{"formula": "CoFe6Ge", "sg": "R-3m, rhombohedral", "xc": "r2SCAN, with independent particles", "imaginary part of the film's refractive index at 248 nm": 2.19, "film refractive index at 248 nm": 1.45}